* Pr3PS2 (space group Immm): r²SCAN formation energy -2.2 eV/atom
* Sc2GeS (space group I41/amd): HSE formation energy -1.5 eV/atom
* Sm2Ru3Ga5 (space group Ibam, no. 72): r²SCAN formation energy -0.6 eV/atom
* ZnTe: r²SCAN formation energy -0.6 eV/atom; vs lab value: formation enthalpy -28.1 kcal/mol (298 K)